Computed values

| formula | symmetry | system | functional | remark | result |
|---|---|---|---|---|---|
| monoclinic WSb2S | C2/m, no. 12 | - | PBEsol | - | mean atomic volume 23.3 Å^3/atom |
| rhombohedral Al4InAs4Sb | R3m, no. 160 | (11-20) surface, 4.1 Å thin film | PBEsol | - | calculated direct band gap 1.840 eV |
| 1T-ZrTe2 | - | Mo(Zr), site fraction 1/9 | r²SCAN+rVV10 | - | substitution energy E_sub 3.03 eV |
| orthorhombic ordered Hf0.5Ti0.5O2 | Pnc2, no. 30 | - | PBEsol+DMFT | - | largest screened d-shell local moment in the paramagnetic phase 0.000 Bohr magnetons; largest instantaneous d-shell magnetic moment 1.160 Bohr magnetons |
| orthorhombic Sn4AuK3 | Pmmn, no. 59 | V(Au)×, 32-atom host supercell, chemical potentials taken from the elemental phases | HSE06 | doubtful: it includes the strain energy of another functional's geometry | defect formation energy 1.50 eV |
| rhombohedral Lu4Sr3O9 | R3, no. 146 | - | MACE-MPA-0 (machine-learned potential) | - | mean atomic volume 15.5 Å^3/atom |
| rhombohedral VWNb3C5 | R3m, no. 160 | v(C)× (site 5 of 5), cell size N_atoms = 40 | HSE06 | - | average DOS within approximately ±0.4 eV of the Fermi level 0.347 states/eV per atom |
| tetragonal AuMgSr2 | P4/mmm, no. 123 | (110) surface, 16.1 Å thin film | r²SCAN+SOC | - | average DOS within approximately ±0.2 eV of the Fermi level 0.738 states/eV per atom |
| rhombohedral NiV3Ta2 | R-3m, no. 166 | v(Ta)×, cell size N_atoms = 24 | r²SCAN | - | average DOS within approximately ±0.4 eV of the Fermi level 1.051 states/eV per atom |
| trigonal IrCdRbCl6 | P312, no. 149 | - | HSE06 | doubtful | CBM effective mass 4.22 m_0 |
| tetragonal Al8RhY2 | P4/mmm, no. 123 | Zn(Al) (site 3 of 3), 12.5% Zn-doped | optPBE-vdW | - | average DOS within approximately ±0.4 eV of the Fermi level 0.301 states/eV per atom |
| hexagonal ScYCS | P6_3mc, no. 186 | (11-20) surface, 5.3 Å thin film | PBEsol | - | γ_surf 1.77 J m⁻² |